Relaxed structures from a DFT study of an ordered alloy with Mo on 1 of 16 Cu sites in Cu (Fm-3m); neutral Cu15Mo cell of symmetry Im-3m, in tension along [110]

They can include metastable forms, forms that only their symmetry keeps from distorting, and reference structures, such as a clean host or a free molecule. Many lattices were held, and may come from another functional.

The crystal with its guest (Cu15Mo), relaxed in r2SCAN with the lattice free:
{"group": "Im-3m", "cell": {"a": 7.22}, "sites": [["Cu", "6b", 0, 0, 0.5], ["Cu", "24h", 0, 0.2527, 0.2527], ["Mo", "2a", 0, 0, 0]]}

The crystal with its guest (Cu15Mo), relaxed in r2SCAN with its tensile strain held at 1% and its other strains free:
{"group": "Fmmm", "cell": {"a": 7.156, "b": 10.227, "c": 10.313}, "sites": [["Cu", "4b", 0, 0, 0.5], ["Cu", "8c", 0, 0.25, 0.25], ["Cu", "8h", 0, 0.2474, 0.5], ["Cu", "8i", 0, 0, 0.2521], ["Cu", "32p", 0.2472, 0.1264, 0.3735], ["Mo", "4a", 0, 0, 0]]}

The crystal with its guest (Cu15Mo), relaxed in r2SCAN with its tensile strain held at 2.5% and its other strains free:
{"group": "Fmmm", "cell": {"a": 7.055, "b": 10.259, "c": 10.467}, "sites": [["Cu", "4b", 0, 0, 0.5], ["Cu", "8c", 0, 0.25, 0.25], ["Cu", "8h", 0, 0.2478, 0.5], ["Cu", "8i", 0, 0, 0.2513], ["Cu", "32p", 0.247, 0.1264, 0.3733], ["Mo", "4a", 0, 0, 0]]}

The crystal with its guest (Cu15Mo), relaxed in r2SCAN with its tensile strain held at 5% and its other strains free:
{"group": "Fmmm", "cell": {"a": 6.872, "b": 10.329, "c": 10.722}, "sites": [["Cu", "4b", 0, 0, 0.5], ["Cu", "8c", 0, 0.25, 0.25], ["Cu", "8h", 0, 0.2484, 0.5], ["Cu", "8i", 0, 0, 0.2498], ["Cu", "32p", 0.2465, 0.1265, 0.373], ["Mo", "4a", 0, 0, 0]]}

The crystal with its guest (Cu15Mo), relaxed in r2SCAN with its tensile strain held at 7.5% and its other strains free:
{"group": "Fmmm", "cell": {"a": 6.652, "b": 10.438, "c": 10.977}, "sites": [["Cu", "4b", 0, 0, 0.5], ["Cu", "8c", 0, 0.25, 0.25], ["Cu", "8h", 0, 0.2492, 0.5], ["Cu", "8i", 0, 0, 0.2483], ["Cu", "32p", 0.2458, 0.1267, 0.3727], ["Mo", "4a", 0, 0, 0]]}

The crystal with its guest (Cu15Mo), relaxed in r2SCAN with its tensile strain held at 6.25% and its other strains free:
{"group": "Fmmm", "cell": {"a": 6.77, "b": 10.377, "c": 10.849}, "sites": [["Cu", "4b", 0, 0, 0.5], ["Cu", "8c", 0, 0.25, 0.25], ["Cu", "8h", 0, 0.2488, 0.5], ["Cu", "8i", 0, 0, 0.249], ["Cu", "32p", 0.2462, 0.1266, 0.3728], ["Mo", "4a", 0, 0, 0]]}

The crystal with its guest (Cu15Mo), relaxed in r2SCAN with its tensile strain held at 10% and its other strains free:
{"group": "Fmmm", "cell": {"a": 6.364, "b": 10.639, "c": 11.232}, "sites": [["Cu", "4b", 0, 0, 0.5], ["Cu", "8c", 0, 0.25, 0.25], ["Cu", "8h", 0, 0.2496, 0], ["Cu", "8i", 0, 0, 0.2472], ["Cu", "32p", 0.245, 0.127, 0.3724], ["Mo", "4a", 0, 0, 0]]}

The crystal with its guest (Cu15Mo), relaxed in r2SCAN with its tensile strain held at 8.75% and its other strains free:
{"group": "Fmmm", "cell": {"a": 6.524, "b": 10.518, "c": 11.105}, "sites": [["Cu", "4b", 0, 0, 0.5], ["Cu", "8c", 0, 0.25, 0.25], ["Cu", "8h", 0, 0.2497, 0.5], ["Cu", "8i", 0, 0, 0.2477], ["Cu", "32p", 0.2454, 0.1268, 0.3725], ["Mo", "4a", 0, 0, 0]]}

The crystal with its guest (Cu15Mo), relaxed in r2SCAN with its tensile strain held at 8.12% and its other strains free:
{"group": "Fmmm", "cell": {"a": 6.594, "b": 10.472, "c": 11.04}, "sites": [["Cu", "4b", 0, 0, 0.5], ["Cu", "8c", 0, 0.25, 0.25], ["Cu", "8h", 0, 0.2495, 0.5], ["Cu", "8i", 0, 0, 0.248], ["Cu", "32p", 0.2456, 0.1267, 0.3726], ["Mo", "4a", 0, 0, 0]]}

The crystal with its guest (Cu15Mo), relaxed in r2SCAN with its tensile strain held at 6.9% and its other strains free:
{"group": "Fmmm", "cell": {"a": 6.709, "b": 10.408, "c": 10.916}, "sites": [["Cu", "4b", 0, 0, 0.5], ["Cu", "8c", 0, 0.25, 0.25], ["Cu", "8h", 0, 0.249, 0.5], ["Cu", "8i", 0, 0, 0.2486], ["Cu", "32p", 0.2459, 0.1266, 0.3728], ["Mo", "4a", 0, 0, 0]]}

The crystal with its guest (Cu15Mo), relaxed in PBEsol with the lattice free:
{"group": "Im-3m", "cell": {"a": 7.197}, "sites": [["Cu", "6b", 0, 0, 0.5], ["Cu", "24h", 0, 0.2525, 0.2525], ["Mo", "2a", 0, 0, 0]]}

The crystal with its guest (Cu15Mo), relaxed in PBEsol with its tensile strain held at 1% and its other strains free:
{"group": "Fmmm", "cell": {"a": 7.132, "b": 10.195, "c": 10.28}, "sites": [["Cu", "4a", 0, 0, 0], ["Cu", "8c", 0, 0.25, 0.25], ["Cu", "8h", 0, 0.2477, 0], ["Cu", "8i", 0, 0, 0.248], ["Cu", "32p", 0.2474, 0.1263, 0.1264], ["Mo", "4b", 0, 0, 0.5]]}

The crystal with its guest (Cu15Mo), relaxed in PBEsol with its tensile strain held at 2.5% and its other strains free:
{"group": "Fmmm", "cell": {"a": 7.034, "b": 10.224, "c": 10.433}, "sites": [["Cu", "4a", 0, 0, 0], ["Cu", "8c", 0, 0.25, 0.25], ["Cu", "8h", 0, 0.248, 0], ["Cu", "8i", 0, 0, 0.2489], ["Cu", "32p", 0.2472, 0.1263, 0.1266], ["Mo", "4b", 0, 0, 0.5]]}

The crystal with its guest (Cu15Mo), relaxed in PBEsol with its tensile strain held at 5% and its other strains free:
{"group": "Fmmm", "cell": {"a": 6.852, "b": 10.289, "c": 10.687}, "sites": [["Cu", "4a", 0, 0, 0], ["Cu", "8c", 0, 0.25, 0.25], ["Cu", "8h", 0, 0.2486, 0], ["Cu", "8i", 0, 0, 0.2504], ["Cu", "32p", 0.2466, 0.1264, 0.1269], ["Mo", "4b", 0, 0, 0.5]]}

The crystal with its guest (Cu15Mo), relaxed in PBEsol with its tensile strain held at 6.25% and its other strains free:
{"group": "Fmmm", "cell": {"a": 6.749, "b": 10.336, "c": 10.814}, "sites": [["Cu", "4a", 0, 0, 0], ["Cu", "8c", 0, 0.25, 0.25], ["Cu", "8h", 0, 0.2489, 0], ["Cu", "8i", 0, 0, 0.2512], ["Cu", "32p", 0.2463, 0.1265, 0.1271], ["Mo", "4b", 0, 0, 0.5]]}

The crystal with its guest (Cu15Mo), relaxed in PBEsol with its tensile strain held at 10% and its other strains free:
{"group": "Fmmm", "cell": {"a": 6.355, "b": 10.589, "c": 11.196}, "sites": [["Cu", "4a", 0, 0, 0], ["Cu", "8c", 0, 0.25, 0.25], ["Cu", "8h", 0, 0.2494, 0.5], ["Cu", "8i", 0, 0, 0.2532], ["Cu", "32p", 0.2449, 0.1269, 0.1275], ["Mo", "4b", 0, 0, 0.5]]}

The crystal with its guest (Cu15Mo), relaxed in PBEsol with its tensile strain held at 8.75% and its other strains free:
{"group": "Fmmm", "cell": {"a": 6.512, "b": 10.469, "c": 11.069}, "sites": [["Cu", "4a", 0, 0, 0], ["Cu", "8c", 0, 0.25, 0.25], ["Cu", "8h", 0, 0.2499, 0], ["Cu", "8i", 0, 0, 0.2525], ["Cu", "32p", 0.2455, 0.1267, 0.1273], ["Mo", "4b", 0, 0, 0.5]]}

The crystal with its guest (Cu15Mo), relaxed in PBEsol with its tensile strain held at 8.12% and its other strains free:
{"group": "Fmmm", "cell": {"a": 6.578, "b": 10.427, "c": 11.005}, "sites": [["Cu", "4a", 0, 0, 0], ["Cu", "8c", 0, 0.25, 0.25], ["Cu", "8h", 0, 0.2497, 0], ["Cu", "8i", 0, 0, 0.2522], ["Cu", "32p", 0.2457, 0.1267, 0.1273], ["Mo", "4b", 0, 0, 0.5]]}

The crystal with its guest (Cu15Mo), relaxed in PBEsol with its tensile strain held at 7.81% and its other strains free:
{"group": "Fmmm", "cell": {"a": 6.608, "b": 10.41, "c": 10.973}, "sites": [["Cu", "4a", 0, 0, 0], ["Cu", "8c", 0, 0.25, 0.25], ["Cu", "8h", 0, 0.2495, 0], ["Cu", "8i", 0, 0, 0.252], ["Cu", "32p", 0.2458, 0.1267, 0.1272], ["Mo", "4b", 0, 0, 0.5]]}

The crystal with its guest (Cu15Mo), relaxed in PBEsol with its tensile strain held at 6.94% and its other strains free:
{"group": "Fmmm", "cell": {"a": 6.69, "b": 10.365, "c": 10.885}, "sites": [["Cu", "4a", 0, 0, 0], ["Cu", "8c", 0, 0.25, 0.25], ["Cu", "8h", 0, 0.2492, 0], ["Cu", "8i", 0, 0, 0.2516], ["Cu", "32p", 0.2461, 0.1266, 0.1272], ["Mo", "4b", 0, 0, 0.5]]}

The crystal with its guest (Cu15Mo), relaxed in PBEsol with its tensile strain held at 7.25% and its other strains free:
{"group": "Fmmm", "cell": {"a": 6.661, "b": 10.381, "c": 10.916}, "sites": [["Cu", "4a", 0, 0, 0], ["Cu", "8c", 0, 0.25, 0.25], ["Cu", "8h", 0, 0.2493, 0], ["Cu", "8i", 0, 0, 0.2517], ["Cu", "32p", 0.246, 0.1266, 0.1272], ["Mo", "4b", 0, 0, 0.5]]}

The crystal with its guest (Cu15Mo), relaxed in PBEsol with its tensile strain held at 7.5% and its other strains free:
{"group": "Fmmm", "cell": {"a": 6.64, "b": 10.393, "c": 10.942}, "sites": [["Cu", "4a", 0, 0, 0], ["Cu", "8c", 0, 0.25, 0.25], ["Cu", "8h", 0, 0.2494, 0], ["Cu", "8i", 0, 0, 0.2519], ["Cu", "32p", 0.2459, 0.1266, 0.1272], ["Mo", "4b", 0, 0, 0.5]]}

The crystal with its guest (Cu15Mo), relaxed in RPBE with the lattice free:
{"group": "Im-3m", "cell": {"a": 7.407}, "sites": [["Cu", "6b", 0, 0, 0.5], ["Cu", "24h", 0, 0.2517, 0.2517], ["Mo", "2a", 0, 0, 0]]}

The crystal with its guest (Cu15Mo), relaxed in RPBE with its tensile strain held at 1% and its other strains free:
{"group": "Fmmm", "cell": {"a": 7.346, "b": 10.492, "c": 10.58}, "sites": [["Cu", "4b", 0, 0, 0.5], ["Cu", "8c", 0, 0.25, 0.25], ["Cu", "8h", 0, 0.2485, 0.5], ["Cu", "8i", 0, 0, 0.2512], ["Cu", "32p", 0.2482, 0.1259, 0.3741], ["Mo", "4a", 0, 0, 0]]}

The crystal with its guest (Cu15Mo), relaxed in RPBE with its tensile strain held at 2.5% and its other strains free:
{"group": "Fmmm", "cell": {"a": 7.247, "b": 10.521, "c": 10.737}, "sites": [["Cu", "4b", 0, 0, 0.5], ["Cu", "8c", 0, 0.25, 0.25], ["Cu", "8h", 0, 0.2487, 0.5], ["Cu", "8i", 0, 0, 0.2503], ["Cu", "32p", 0.248, 0.1259, 0.3739], ["Mo", "4a", 0, 0, 0]]}

The crystal with its guest (Cu15Mo), relaxed in RPBE with its tensile strain held at 5% and its other strains free:
{"group": "Fmmm", "cell": {"a": 7.072, "b": 10.578, "c": 10.999}, "sites": [["Cu", "4b", 0, 0, 0.5], ["Cu", "8c", 0, 0.25, 0.25], ["Cu", "8h", 0, 0.2492, 0.5], ["Cu", "8i", 0, 0, 0.249], ["Cu", "32p", 0.2475, 0.126, 0.3737], ["Mo", "4a", 0, 0, 0]]}

The crystal with its guest (Cu15Mo), relaxed in RPBE with its tensile strain held at 7.5% and its other strains free:
{"group": "Fmmm", "cell": {"a": 6.855, "b": 10.677, "c": 11.261}, "sites": [["Cu", "4b", 0, 0, 0.5], ["Cu", "8c", 0, 0.25, 0.25], ["Cu", "8h", 0, 0.25, 0.5], ["Cu", "8i", 0, 0, 0.2475], ["Cu", "32p", 0.2468, 0.1262, 0.3734], ["Mo", "4a", 0, 0, 0]]}

The crystal with its guest (Cu15Mo), relaxed in RPBE with its tensile strain held at 6.25% and its other strains free:
{"group": "Fmmm", "cell": {"a": 6.967, "b": 10.624, "c": 11.13}, "sites": [["Cu", "4b", 0, 0, 0.5], ["Cu", "8c", 0, 0.25, 0.25], ["Cu", "8h", 0, 0.2496, 0.5], ["Cu", "8i", 0, 0, 0.2482], ["Cu", "32p", 0.2472, 0.1261, 0.3735], ["Mo", "4a", 0, 0, 0]]}

The crystal with its guest (Cu15Mo), relaxed in RPBE with its tensile strain held at 10% and its other strains free:
{"group": "Fmmm", "cell": {"a": 6.582, "b": 10.854, "c": 11.523}, "sites": [["Cu", "4b", 0, 0, 0.5], ["Cu", "8c", 0, 0.25, 0.25], ["Cu", "8h", 0, 0.2489, 0], ["Cu", "8i", 0, 0, 0.2464], ["Cu", "32p", 0.2459, 0.1264, 0.3732], ["Mo", "4a", 0, 0, 0]]}

The crystal with its guest (Cu15Mo), relaxed in RPBE with its tensile strain held at 6.83% and its other strains free:
{"group": "Fmmm", "cell": {"a": 6.917, "b": 10.646, "c": 11.191}, "sites": [["Cu", "4b", 0, 0, 0.5], ["Cu", "8c", 0, 0.25, 0.25], ["Cu", "8h", 0, 0.2497, 0.5], ["Cu", "8i", 0, 0, 0.2478], ["Cu", "32p", 0.247, 0.1261, 0.3735], ["Mo", "4a", 0, 0, 0]]}
